SevenNet-l3i5 (machine-learned potential) predicts that Sc substituting for Zr (4-fold site) in Zr5Ni4Al in P4/m (1 in 15) has a substitution energy of -0.29 eV.
BEEF-vdW gives W at the Nb position in tetragonal ordered NbGa₁.₅Al₁.₅ in P4̄m2 (site fraction 1/8) (remark: doubtful) a substitution energy of 1.43 eV.
DFT (PBEsol) gives orthorhombic NiO₅RaSr₂ in Immm a magnetic moment of 0.02 μB/atom.
r²SCAN+SOC predicts that Au at the Ru position in monoclinic LaRuSi₂ in P2₁/m (site fraction 1/8) (remark: doubtful: it includes the strain energy of another functional's geometry) has a substitution energy of 0.92 eV.
SevenNet-0 (machine-learned potential) gives a (101̄1)-oriented rhombohedral Al₄Cu surface in R3̄m (slab thickness = 7.3 Å) a surface energy of 0.70 J/m2.
HSE06 hybrid DFT gives a (1 0 0)-oriented orthorhombic hafnium oxide surface in Pbcn (slab thickness = 9.8 Å) a mean distance to the nearest neighbour of 1.996 Å, a distance between the film's outermost nuclei of 9.463 Å and a shortest distance between two atoms of 1.913 Å.
rVV10 predicts that gersdorffite (nickel arsenic sulfide) in P2₁3 has a density of states within about 0.4 eV of the Fermi level of 0.507 states/eV per atom.
r²SCAN+rVV10 predicts that rhombohedral Al₂BaPt in R3m has a density of states within about 0.2 eV of the Fermi level of 0.699 states/eV per atom and a mean Fermi velocity of 3.543 10⁵ m/s.
r2SCAN meta-GGA gives a neutral Sn vacancy (site 2 of 3) in Ba2MnPt3Sn4 in P-4m2 (30-atom cell) a mean outward shift of the defect site's first shell of neighbours of 0.129 Å and a largest shift of a host atom of 0.180 Å.
HSEsol gives a (0 1 0)-oriented monoclinic In₂Sc₃Se₆ surface in C2/m (slab thickness = 17.3 Å) a work function of 5.22 eV.
r²SCAN+SOC predicts that a (0 1 0)-oriented orthorhombic Mo₈NbW₃ surface in Cmmm (slab thickness = 14.1 Å) has a density of states within about 0.2 eV of the Fermi level of 0.683 states/eV per atom.
r2SCAN meta-GGA predicts that the (101) surface of HfAgGe2 in P4/nmm (3.6 Å film) has a mean distance to the nearest neighbour of 2.600 Å, a distance between the film's outermost nuclei of 2.692 Å and a shortest distance between two atoms of 2.470 Å.
HSE06 hybrid DFT gives Fe at the Cr position in hollandite Cr₄KO₈ (Fe doping level: 12.5%) a density of states within about 0.4 eV of the Fermi level of 0.004 states/eV per atom.
SevenNet-l3i5 (machine-learned potential) gives a neutral Y-on-Sc antisite (site 2 of 3) in monoclinic In₃N₇Sc₃Y in Cm (42-atom host supercell, chemical potentials taken from the elemental phases) a formation energy of 0.39 eV.
r2SCAN meta-GGA gives monoclinic lanthanum cobalt manganite a volume of 11.7 Å³/atom.
r²SCAN+D3(BJ) gives orthorhombic zinc metagermanate in Pnma a calculated widest gap near the Fermi level of 2.858 eV and a calculated gap between filled and empty levels of 2.858 eV.
r2SCAN meta-GGA predicts that a neutral V vacancy (site 2 of 2) in Ta3NbV2C6 in P4mm (48-atom cell, from the pure elements) has a formation energy of 4.06 eV.
vdW-DF-cx gives Pt at the vanadium position in tetragonal MgO₄V₂ in I4₁/amd (site fraction 1/8) (remark: doubtful: it includes the strain energy of another functional's geometry) a substitution energy of 6.16 eV.
BEEF-vdW gives As substituting for Ge in Fe6AlGe in P4/mmm (1 in 4) (remark: doubtful: it includes the strain energy of another functional's geometry) a substitution energy of 0.38 eV.
DD-r²SCANH predicts that a neutral H interstitial in CsSnGaF6 in P1 (27-atom cell) (remark: doubtful) has a calculated widest gap near the Fermi level of 4.429 eV.
WC gives a (1 0 0)-oriented orthorhombic VW surface in Cmmm (slab thickness = 7.7 Å) a work function of 3.15 eV.
DFT (PBEsol) predicts that Nb at the Fe position in L12 FeNi₃ (site fraction 1/8) has a substitution energy of -0.51 eV.
HSE06 hybrid DFT gives a neutral Pt vacancy (site 1 of 3) in PtSe in P42/m (32-atom cell) a calculated widest gap near the Fermi level of 0.356 eV and a calculated gap between filled and empty levels of 0.000 eV.
r²SCAN+rVV10 predicts that Re at the Mn position (site 1 of 3) in rhombohedral GaMn in R3̄m (site fraction 1/13) (remark: doubtful) has a density of states within about 0.4 eV of the Fermi level of 0.613 states/eV per atom, a spin polarisation near the Fermi level of -30.80 %, a net spin moment of the cell of 36.74 μB and a largest spin moment on one atom of 3.389 μB.
TM predicts that a (0 1 0)-oriented monoclinic Al₂Cs₂P₂S surface in C2/m (slab thickness = 9.9 Å) has a calculated band gap of 1.72 eV.
EAM (force field) gives a (1 0 0)-oriented tetragonal Co₈Mo surface in I4/mmm (slab thickness = 14.9 Å) a surface energy of 2.11 J/m2.
PBEsol+DMFT predicts that a (112̄0)-oriented hexagonal chromium dinitride surface in P6̄m2 (slab thickness = 5.4 Å) has a calculated band gap of 0.00 eV.
r2SCAN meta-GGA gives Hf substituting for Zn in ZnO in F-43m (1 in 16) a lattice constant a of 4.612 Å, a mean distance from the doped site to its 4 nearest neighbours of 1.969 Å and a change in volume per atom of 3.960 %.
r2SCAN meta-GGA gives La2AgAu in Pmn21 a formation energy of -0.60 eV/atom.
r²SCAN+D3(BJ) predicts that a 2D sheet of monoclinic Cu₂S₃Zr in P2₁/m (1 ML) has an ionization potential of 5.44 eV.
PET-OMat-S (machine-learned potential) predicts that orthorhombic AgAl₄IrNiPt in Amm2 has a formation energy of -0.60 eV/atom.
EV93 gives hexagonal Gd2O3 in P-3m1 a magnetic moment of 2.80 μB/atom.